Dy on Ge's site in alpha-GeTe [R3m] was studied in r²SCAN+rVV10 with HSE06 band edges (remark: further charges may be stable; 4f levels left out), where its transition level ε(0/+) measured from the VBM equals 0.72 eV and its transition level ε(0/+) measured down from the CBM equals 0.00 eV.